theta-TaN [P-6m2], dilute W solute
functional: DFT (PBEsol)
heat of solution of W on Ta's site: 0.00 eV
heat of solution of W on Ta's site at saturation: 0.00 eV
change of volume by one atom of W on Ta's site: -1.6 Å³